Q: What does r2SCAN meta-GGA give for Ba₂ZnSc(BO₃)₃ (space group #2)?
A: The elastic constant C44 is 39.0 GPa, the elastic constant C55 is 34.9 GPa, the elastic constant C66 is 42.8 GPa, the elastic constant C14 is 7.9 GPa, the elastic constant C15 is 1.5 GPa and the elastic constant C16 is 13.9 GPa.

Task: estimate the r2SCAN meta-GGA result for Co₄Si (space group #87).
Answer: elastic constant C11 255 GPa, elastic constant C12 152 GPa, elastic constant C13 140 GPa, elastic constant C33 243 GPa, elastic constant C44 124 GPa and elastic constant C66 106 GPa

Q: What does r2SCAN meta-GGA give for Y₃Mg₂AgAu₂In (space group #38)?
A: The elastic constant C44 is 30.9 GPa, the elastic constant C55 is 50.2 GPa and the elastic constant C66 is 44.6 GPa.

Q: What does r2SCAN meta-GGA give for ordered Ba₀.₅Ca₀.₅MgSi (space group #164)?
A: The elastic constant C11 is 101 GPa, the elastic constant C12 is 26.2 GPa, the elastic constant C13 is 23.9 GPa, the elastic constant C33 is 60.1 GPa, the elastic constant C44 is 33.8 GPa and the elastic constant C14 is 3.9 GPa.

Q: What does r2SCAN+rVV10 give for CaLa₃Bi₂ (space group #115)?
A: The elastic constant C11 is 76.5 GPa, the elastic constant C12 is 40.1 GPa, the elastic constant C13 is 23.4 GPa, the elastic constant C33 is 105 GPa, the elastic constant C44 is 21.5 GPa and the elastic constant C66 is 48.4 GPa.

Task: estimate the r2SCAN+U result for Mn2(CO3)3 (space group P1).
Answer: elastic constant C45 -3.2 GPa, elastic constant C46 0.8 GPa and elastic constant C56 -0.5 GPa

Q: What does r2SCAN+U give for chromium(II) phosphate (space group #2)?
A: The elastic constant C11 is 137 GPa, the elastic constant C12 is 55.4 GPa, the elastic constant C13 is 60.4 GPa, the elastic constant C22 is 111 GPa, the elastic constant C23 is 52.4 GPa and the elastic constant C33 is 218 GPa.

Task: estimate the r2SCAN meta-GGA result for ZrPtSi3 (space group P2/m).
Answer: elastic constant C44 87.7 GPa, elastic constant C55 84.1 GPa, elastic constant C66 74.3 GPa, elastic constant C15 -20.4 GPa, elastic constant C25 13.1 GPa and elastic constant C35 -11.0 GPa

Q: What does r2SCAN+rVV10 give for C₁₂H₁₁IO₄ (space group #2)?
A: The elastic constant C24 is 3.4 GPa, the elastic constant C25 is 0.2 GPa, the elastic constant C26 is -6.8 GPa, the elastic constant C34 is -0.3 GPa, the elastic constant C35 is -2.4 GPa and the elastic constant C36 is -0.5 GPa.

Q: What does r2SCAN meta-GGA give for YGa₂ (space group #191)?
A: The elastic constant C11 is 197 GPa, the elastic constant C12 is 59.5 GPa, the elastic constant C13 is 30.5 GPa, the elastic constant C33 is 129 GPa and the elastic constant C44 is 58.4 GPa.

Q: What does r2SCAN meta-GGA give for Fe4Zn (space group Fmmm)?
A: The elastic constant C11 is 181 GPa, the elastic constant C12 is 135 GPa, the elastic constant C13 is 134 GPa, the elastic constant C22 is 255 GPa, the elastic constant C23 is 65.9 GPa and the elastic constant C33 is 261 GPa.

Task: estimate the r2SCAN meta-GGA result for Sc₅ZrRh₄ (space group #123).
Answer: elastic constant C11 194 GPa, elastic constant C12 96.3 GPa, elastic constant C13 83.6 GPa, elastic constant C33 166 GPa, elastic constant C44 53.7 GPa and elastic constant C66 46.4 GPa

Q: What does r2SCAN meta-GGA give for SrAu₁₀Al₂ (space group #69)?
A: The elastic constant C44 is 37.6 GPa, the elastic constant C55 is 23.7 GPa and the elastic constant C66 is 5.5 GPa.

Q: What does r2SCAN+rVV10 give for B₂S₂O₉ (space group #5)?
A: The elastic constant C11 is 190 GPa, the elastic constant C12 is 35.7 GPa, the elastic constant C13 is 17.5 GPa, the elastic constant C22 is 140 GPa, the elastic constant C23 is 8.4 GPa and the elastic constant C33 is 35.2 GPa.

Task: estimate the r2SCAN+rVV10 result for C₉H₁₀O₄ (space group #1).
Answer: elastic constant C24 -1.1 GPa, elastic constant C25 2.5 GPa, elastic constant C26 -3.2 GPa, elastic constant C34 -0.8 GPa, elastic constant C35 26.3 GPa and elastic constant C36 0.5 GPa

Q: What does r2SCAN meta-GGA give for Ba3Ni4In4 (space group I-43m)?
A: The elastic constant C11 is 80.0 GPa, the elastic constant C12 is 43.9 GPa and the elastic constant C44 is 32.1 GPa.